First-principles data

Within r2SCAN ΔSCF on r2SCAN+rVV10 geometries, a surface Al atom (bonded to 3 O, and to F of the adsorbate; 0.5 Å above the adsorbate-free surface's top heavy atom) beside the adsorbed product of the step WF5* → WF4* + F* (earlier: WF6 dissociates at its bond to F) on bare α-Al2O3(0001) (coverage 0.73 per nm²) (remark: its lab check passed, but had no case like this; the product may have lower forms) is found to have a ΔBE(Al 2p3/2) vs. the substrate peak of -1.06 eV, an Al 2p3/2 CLS in the initial-state approximation, relative to the substrate peak of -1.72 eV and a final-state term of ΔEB(Al 2p3/2) relative to the substrate peak of 0.66 eV.

Within PBEsol ΔSCF on r2SCAN+rVV10 geometries, a surface Al atom (bonded to 3 N, and to Co of the adsorbate; 0.1 Å above the adsorbate-free surface's top heavy atom) beside reacted dicobalt hexacarbonyl tert-butylacetylene (rearranged) on clean AlN(10-10) (0.59 nm⁻² coverage) (remark: its lab check passed, but had no case like this; other products may be lower) is found to have a ΔBE(Al 2p3/2) vs. the substrate peak of 0.99 eV.

A surface Al atom (bonded to 6 Ru and 4 Al, and to Mg of the adsorbate; 0.1 Å below the adsorbate-free surface's top heavy atom; one of 2 alike) beside intact adsorbed MgCp2 on clean RuAl(110) (1.00 nm⁻² coverage) was studied in PBEsol ΔSCF on r2SCAN+rVV10 geometries (remark: its lab check passed, but had no case like this; partly dissociated, with a bond stretched by over 18%; at best metastable, as a reacted form is lower), where its ΔBE(Al 2p3/2) vs. the substrate peak equals 0.26 eV.